[r2SCAN+rVV10 shifted to the HSE06 gap] C16H20Fe4MoN4O20 (I-42m, no. 121): refractive index at 589 nm (across c) = 1.82, refractive index at 589 nm (along c) = 1.60
[r2SCAN+rVV10 with HSE06 band edges] CrN(100)/Cs2O(10-14) interface (remark: this method missed its lab check): valence offset (film less substrate) = 1.29 eV, conduction offset (film less substrate) = 0.62 eV
[HSE06+SOC] Ba2Ca2BiSbS (I4mm, no. 107): undoped Seebeck coefficient (a, 300 K) = 42 μV/K, undoped Seebeck coefficient (a, 600 K) = -9 μV/K
[r2SCAN] Y2Fe3Al14 (P63/mmc): Curie Weiss temperature = 13 K